According to HSE06 on r2SCAN geometries, an In atom (bonded to 6 O; 3.98 Å from the defect) at an O vacancy holding one H (charge -1; as H on metal; the missing O was bonded to 3 In and 1 Ga; nearest metals Ga at 1.5 Å, Zn at 1.9 Å, Ga at 2.2 Å, Zn at 3.2 Å and Ga at 3.3 Å) in am-InGaZnO4 (remark: such values missed their lab check, which had only other elements; a learned potential made the glass; metals trap two of the electrons, and in HSE06 such forms are almost never as stable as charge +1; the sign means little, as η is near 1) has a ¹¹⁵In quadrupolar coupling constant C_Q of 151 MHz.